DFT results

Within PBEsol, Pt substituting for Rh (site 1 of 3) in La2Rh5B4 in Fmmm (1 in 15) is found to have a density of states N(E) averaged over approximately EF ± 0.4 eV of 0.385 states/eV per atom.
Within PBEsol+SOC, Co2Ni3Pd3 in P2/m is found to have a net magnetization of 0.82 μB/atom.